First-principles data

DFT-r2SCAN run on an extra In atom in amorphous HfO2, charge 0, mean over cells' lowest sites (remark: a learned potential made the glass; charge or spin leaves the guest in some cells) finished: Bader charge of In = 0.71 e, total magnetic moment = 1 μ_B
DFT-r2SCAN run on Ru1 Si1 (space group Pm-3m, cubic), In diffusion via vacancies, replacing silicon, with a silicon-site vacancy as its partner finished: net Bader charge of the In atom in the transition state = 0.73 e, m_In at the TS = 0 μ_B, V_rel (saddle point) = 8.4 Å^3, shortest In–Ru separation in the transition-state geometry = 2.40 angstrom
DFT-r2SCAN run on Ru1 Ti1 (space group Pm-3m, cubic), point defect In(Ti) finished: Bader charge on In = 0.34 e, local magnetic moment on In = 0 μ_B, V_rel = 4.0 Å^3, closest In-Ru contact = 2.72 angstrom, closest In-Ti contact = 3.05 angstrom
DFT-r2SCAN run on Mo3 Si1 (space group Pm-3n, cubic), point defect In(Si) finished: Bader charge on In = -0.19 e, local magnetic moment on In = 0 μ_B, V_rel = 7.7 Å^3, closest In-Mo contact = 2.80 angstrom
DFT-r2SCAN run on additional indium atom in the amorphous Ta50N32O18 matrix, optimized from starting points in the largest free-volume pockets, avg. over sites (remark: a learned potential made the glass) finished: Bader effective charge of In at its stable site, positive for electron loss = 0.79 e, volume enclosed by the zero-flux surfaces around In at its equilibrium site = 18.6 Å^3, magnetic moment on In at its relaxed site = 0 μ_B, separation of the indium atom from its closest neighbor in the relaxed state = 2.19 angstrom
r2SCAN on r2SCAN+rVV10 geometries run on OH/H-terminated Ge(100)-(2×1) (one of each per dimer, all OH on the same side of the dimer row), In atom (in C2H6In; bonded to 2 C, and to 2 O of the surface) of the adsorbed product of the step O-H* + InMe3 → O-InMe2* + CH4, surface concentration Γ = 0.78 nm⁻² (remark: the product may have lower forms) finished: Bader charge on In in the ground state = 1.42 e, atoms-in-molecules (AIM) charge on In with the core vacancy present and its charge counted = 1.82 e, Bader electron gain ΔN of the adsorbate in response to core ionization (overestimates the transferred charge) = 0.23
DFT-r2SCAN run on hexagonal GaN, In(Ga)–V(N), charge +3, atom: In with 3 N at 2.05 to 2.07 Å, part of the defect finished: ground-state Bader charge of In = 1.40 e